First-principles data

According to PBEsol+DMFT, Y2IrCo (P4/mmm) has a largest persistent d-electron local moment in the paramagnet of 0.554 μB, a largest instantaneous d-shell magnetic moment of 1.514 μB and a m*/m$_{band}$ of 1.921.
At the HSE06 level, IrPbTe$_4$ (P2/m) shows a density of electronic states g(E) within roughly 0.2 eV on either side of the Fermi level of 0.332 states/eV per atom.
According to PET-OMat-S (machine-learned potential), IPtSr$_2$ (P2$_1$/m) has an arithmetic mean of the Voigt and Reuss shear moduli of 13.91 GPa, a VRH-averaged elastic modulus E of 35.77 GPa, a VRH Poisson's ratio of 0.286, a longitudinal sound velocity v$_l$ (polycrystalline) of 2.744 km/s, a transverse acoustic velocity v$_T$ in polycrystalline form of 1.502 km/s and a Debye temperature from elastic constants of 154.7 K.
According to BEEF-vdW, MgZr4N5 (Immm) (+3% biaxial strain in the (001) plane) has a density of electronic states g(E) within roughly 0.2 eV on either side of the Fermi level of 0.270 states/eV per atom, an energy difference ΔE with respect to the unstrained lattice of 29.97 meV/atom and an average in-plane normal stress (+ tensile, − compressive) of 13.04 GPa.
According to r2SCAN, NY$_5$ (R$\bar{3}$m) (uniaxial strain ε = -2.25% along [1$\bar{1}$00]) has a volume per atom of 26.6 Å³ per atom.
At the DD-r²SCANH level, C$_4$H$_5$N$_3$O$_2$ (P1) shows a calculated E$_{gap}$ of 5.05 eV.
At the MACE-MPA-0 (machine-learned potential) level, CdPd$_5$Zn$_2$ (P4/mmm) shows an arithmetic mean of the Voigt and Reuss shear moduli of 43.58 GPa, a VRH-averaged elastic modulus E of 117.5 GPa, a highest phonon frequency at q = 0 for the cell used in the calculation of 208.4 cm-1, an E − E(I4/mmm ordering) of -26.18 meV/atom, a VRH Poisson's ratio of 0.349 and a longitudinal sound velocity v$_l$ (polycrystalline) of 4.267 km/s.
According to r2SCAN, CuScTi (P4/nmm) has a calculated E$_{gap}$ of 0.00 eV.
At the N12 level, B$_2$CoFe$_2$ (Immm) (pressurized to 5 GPa) shows a magnetic moment per atom of 0.70 Bohr magnetons per atom.
At the HSE06+D3 level, C$_2$H$_9$N$_4$O$_4$P (Cc) (pressurized to 3 GPa) shows a first-shell N bond distance (max.) of 1.033 Å and a volume strain ε$_V$ of -10.96 %.
According to MS-PBEl, NiTa2Cl12 (P-1) has a calculated E$_{gap}$ of 2.07 eV.
At the r²SCAN+rVV10 level, CHgN$_2$ (P2$_1$/c) (pressurized to 8 GPa) shows a conduction-band effective mass of 0.52 m0.